Q: What does RPBE on r2SCAN+rVV10 geometries give for a short-circuited Ir(111)/wurtzite Zn0.67Mg0.33O(0001)/Ir(111) capacitor (8 cation layers thick, ordered alloy with minority cations in zigzag chains, fcc Ir strained to match the film, abrupt interfaces, single domain) (remark: the same calculation in r2SCAN+rVV10 missed its lab check; a band edge is near the Fermi level in r2SCAN+rVV10, so carriers may spill into the film; includes any change in the interface's bonding)?
A: The electron barrier with polarization pointing away from the electrode minus that with it pointing toward the electrode is -0.89 eV.

Q: What does r2SCAN+rVV10 give for a shorted capacitor of polar (Pca21) Hf0.5Zr0.5O2 (001) between W(110) electrodes (8 cation planes thick, ordered alloy, bcc W strained to fit the film, abrupt single-domain model, polarization counted from cubic fluorite, with 1/6 O removed for each outermost cation at its top interface, at the bottom electrode) (remark: this method missed its lab check; includes any change in the interface's bonding)?
A: The electron barrier with polarization pointing away from the electrode minus that with it pointing toward the electrode is -0.29 eV, the Φn(P away from electrode) − Φn(P toward electrode), scaled to a thick film is -0.27 eV and the effective screening length λ is -0.022 Å.